r2SCAN+rVV10 shifted to the HSE06 gap run on ZnCsPS4 in P21/m, #11 finished: refractive index at 589 nm (along b) = 2.05, refractive index at 589 nm (perpendicular to the ab plane) = 2.06, refractive index at 589 nm (along a) = 2.22
r2SCAN shifted to the HSE06 gap run on RbTlC2O6 in C2/c, #15 finished: refractive index at 589 nm (along c) = 1.71, refractive index at 589 nm (along b) = 1.84, refractive index at 589 nm (perpendicular to the bc plane) = 1.87
r2SCAN shifted to the HSE06 gap run on BaPdF5 (barium palladium fluoride) in C2/c, #15 finished: refractive index at 589 nm (perpendicular to the bc plane) = 1.72, refractive index at 589 nm (along b) = 1.76, refractive index at 589 nm (along c) = 3.04
r2SCAN shifted to the HSE06 gap run on SnNa4Ge2S6 in C2, #5 finished: refractive index at 589 nm (at 22° from a) = 2.42, refractive index at 589 nm (along b) = 2.57, refractive index at 589 nm (at 39° from c) = 2.63
r2SCAN+rVV10 shifted to the HSE06 gap run on (NO)(BrF4) in I4cm finished: refractive index at 589 nm (across c) = 1.78, refractive index at 589 nm (along c) = 1.95
r2SCAN+rVV10 shifted to the HSE06 gap run on Fr2PdAs2 (francium palladium arsenide) in Cmcm, #63 finished: refractive index at 589 nm (along a) = 3.17, refractive index at 589 nm (along b) = 4.18, refractive index at 589 nm (along c) = 4.94
r2SCAN shifted to the HSE06 gap run on LaCoH6 in R-3m finished: refractive index at 589 nm (across c) = 2.49, refractive index at 589 nm (along c) = 2.53
r2SCAN+U shifted to the HSE06 gap run on perovskite CrInO3 finished: refractive index at 589 nm (along a) = 2.25, refractive index at 589 nm (along b) = 2.23, refractive index at 589 nm (along c) = 2.24
r2SCAN shifted to the HSE06 gap run on NaCu2NbS4 (sodium copper niobium sulfide) in Ama2, #40 finished: refractive index at 589 nm (along a) = 2.45, refractive index at 589 nm (along b) = 2.46, refractive index at 589 nm (along c) = 2.62
r2SCAN shifted to the HSE06 gap run on PbB2O3F2 in P31m, #157 finished: refractive index at 589 nm (across c) = 1.81, refractive index at 589 nm (along c) = 1.83
r2SCAN+rVV10 shifted to the HSE06 gap run on PtVS4 in P1 finished: refractive index at 589 nm (at 17° from c) = 3.24, refractive index at 589 nm (nearly perpendicular to the bc plane) = 3.86, refractive index at 589 nm (at 8° from b) = 4.65
r2SCAN shifted to the HSE06 gap + spin-orbit coupling run on RbKPtC2 (rubidium potassium platinum carbide) in P3m1, #156 finished: refractive index at 589 nm (across c) = 2.06, refractive index at 589 nm (along c) = 4.62
r2SCAN+rVV10 shifted to the HSE06 gap run on C24H12F8I2N6O2 in P-1, #2 finished: refractive index at 589 nm (at 23° from b) = 1.74, refractive index at 589 nm (at 37° from a) = 1.97, refractive index at 589 nm (at 55° from a) = 2.28
r2SCAN+rVV10 shifted to the HSE06 gap run on LaKTeS in R3m, #160 finished: refractive index at 589 nm (across c) = 2.61, refractive index at 589 nm (along c) = 2.39
r2SCAN shifted to the HSE06 gap run on BaZrO3 (barium zirconium oxide) in R-3, #148 finished: refractive index at 589 nm (across c) = 1.99, refractive index at 589 nm (along c) = 1.97
r2SCAN shifted to the HSE06 gap run on CrNdOS2 in C2/m, #12 finished: refractive index at 589 nm (at 22° from a) = 3.03, refractive index at 589 nm (at 22° from c) = 3.33, refractive index at 589 nm (along b) = 3.67
r2SCAN+rVV10 shifted to the HSE06 gap run on RbAuCl4 (rubidium gold chloride) in C2/c, #15 finished: refractive index at 589 nm (at 8° from c) = 1.93, refractive index at 589 nm (along b) = 2.01, refractive index at 589 nm (nearly perpendicular to the bc plane) = 2.13; vs experimental value: refractive index 1.902 (at 589 nm, greatest principal value)
r2SCAN shifted to the HSE06 gap run on Sr2AcReO6 in P-1 finished: refractive index at 589 nm (at 13° from a) = 1.82, refractive index at 589 nm (at 56° from b) = 1.98, refractive index at 589 nm (at 32° from c) = 2.25
r2SCAN+U shifted to the HSE06 gap run on Ra2ScWO6 in R-3m finished: refractive index at 589 nm (across c) = 2.08, refractive index at 589 nm (along c) = 2.09
r2SCAN+rVV10 shifted to the HSE06 gap run on Na2Al2Sb3 (sodium aluminum antimonide) in P21/c, #14 finished: refractive index at 589 nm (along c) = 3.56, refractive index at 589 nm (along a) = 3.98, refractive index at 589 nm (along b) = 4.13
r2SCAN+rVV10 shifted to the HSE06 gap run on ZrCl2 (zirconium chloride) in P-1, #2 finished: refractive index at 589 nm (at 27° from a) = 2.30, refractive index at 589 nm (at 34° from c) = 2.87, refractive index at 589 nm (at 52° from b) = 3.25
r2SCAN shifted to the HSE06 gap + spin-orbit coupling run on Tl3YBi2S6 (thallium yttrium bismuth sulfide) in C2/m, #12 finished: refractive index at 589 nm (at 21° from a) = 4.18, refractive index at 589 nm (along b) = 4.22, refractive index at 589 nm (at 39° from c) = 4.31
r2SCAN shifted to the HSE06 gap run on MgGeSe2 in P-3m1, #164 finished: refractive index at 589 nm (across c) = 4.19, refractive index at 589 nm (along c) = 4.13
r2SCAN+rVV10 shifted to the HSE06 gap run on IO2 in P21/c, #14 finished: refractive index at 589 nm (at 14° from a) = 2.25, refractive index at 589 nm (along b) = 2.37, refractive index at 589 nm (at 12° from c) = 2.62
r2SCAN shifted to the HSE06 gap run on Sr2GaTaO6 (strontium gallium tantalum oxide) in I4/m, #87 finished: refractive index at 589 nm (across c) = 2.02, refractive index at 589 nm (along c) = 2.03
r2SCAN+U shifted to the HSE06 gap run on LiFeO2 in Pna21 finished: refractive index at 589 nm (along a) = 2.01, refractive index at 589 nm (along b) = 1.94, refractive index at 589 nm (along c) = 1.98; vs experimental value: LiFeO2 (phase not stated): refractive index 2.14 (at 589 nm)
r2SCAN+rVV10 shifted to the HSE06 gap run on Cs4ZnSb2 in R-3m finished: refractive index at 589 nm (across c) = 2.62, refractive index at 589 nm (along c) = 3.50
r2SCAN+U shifted to the HSE06 gap run on FeNpO4 (iron neptunium oxide) in P21/c, #14 finished: refractive index at 589 nm (at 21° from c) = 2.57, refractive index at 589 nm (along b) = 2.62, refractive index at 589 nm (at 46° from a) = 2.71
r2SCAN shifted to the HSE06 gap run on Sr2TbCu2GaO7 in Ima2 finished: refractive index at 589 nm (along a) = 1.94, refractive index at 589 nm (along b) = 2.38, refractive index at 589 nm (along c) = 2.36
r2SCAN shifted to the HSE06 gap run on HgInF6 (mercury indium fluoride) in P-1, #2 finished: refractive index at 589 nm (at 53° from b) = 1.32, refractive index at 589 nm (at 27° from a) = 1.96, refractive index at 589 nm (at 22° from c) = 2.60
r2SCAN shifted to the HSE06 gap run on Ra3Tc2O7 (radium technetium oxide) in I4/mmm, #139 finished: refractive index at 589 nm (across c) = 2.58, refractive index at 589 nm (along c) = 2.48
r2SCAN shifted to the HSE06 gap run on LiSrCuO2 (lithium strontium copper oxide) in P2/c, #13 finished: refractive index at 589 nm (nearly perpendicular to the bc plane) = 2.04, refractive index at 589 nm (along b) = 2.08, refractive index at 589 nm (at 5° from c) = 2.19